Computed values

Hf5GeN8 in R-3m by GLLB-SC -> effective mass of electrons 0.33 m_e
Al8As3PSb4 in R3m by PBE+D3(BJ) -> effective mass of electrons 0.13 m_e
Mo5Se7Te3 in Cm by rev-vdW-DF2 (remark: doubtful) -> effective mass of electrons 0.54 m_e
CuGaSeTe in Cc by PBE (remark: doubtful: the gap is so narrow that the bands may be inverted) -> effective mass of electrons 0.03 m_e
Zn2SiGeN4 in Pc by PBE -> effective mass of electrons 0.23 m_e
pyrite-type MgTe2 in Pa-3 by PBEsol -> effective mass of electrons 0.41 m_e
Na2LiN3C3O3 in Cm by r2SCAN -> effective mass of electrons 0.65 m_e
Cd4ZnTe5 in R3m by optB88-vdW -> effective mass of electrons 0.06 m_e
AuGaO3 in Cc by PBEsol -> effective mass of electrons 1.66 m_e
Ga2SeS in P3m1, nanosheet, 3 layers by PBE+D3 (remark: doubtful) -> effective mass of electrons 0.42 m_e
BiSbSe2Te in R3m by LDA (remark: doubtful: the gap is so narrow that the bands may be inverted) -> effective mass of electrons 0.11 m_e
ZnSn3O4 in I4mm by r2SCAN+D3(BJ)-ATM -> effective mass of electrons 0.33 m_e
InGaAl2P4 in Pm by PBEsol -> effective mass of electrons 0.26 m_e
In2SeS in Pmn2_1 by LDA -> effective mass of electrons 0.30 m_e
germanium monophosphide (GeP) in C2/m, nanosheet, 1 layer by LDA -> effective mass of electrons 0.26 m_e
H4MgCdO4 in C2/m by PBE+D3(BJ) -> effective mass of electrons 0.37 m_e
SnGeS2 in P2_1/m by rev-vdW-DF2 (remark: doubtful) -> effective mass of electrons 0.24 m_e
In3AlSe4 in P3m1 by vdW-DF2 -> effective mass of electrons 0.10 m_e
r-boron nitride in R3m, nanosheet, 3 layers by LDA -> effective mass of electrons 0.49 m_e
Cd2HfTiO6 in R3 by PBEsol -> effective mass of electrons 0.44 m_e
HfZr2TiO8 in C222 by r2SCAN -> effective mass of electrons 0.94 m_e
MgZnIn4S8 in F-43m by PBE -> effective mass of electrons 0.13 m_e
YLuSe2F2 in R-3m by r2SCAN+SOC -> effective mass of electrons 0.53 m_e
Ga2AlInO6 in R3 by PBE -> effective mass of electrons 0.23 m_e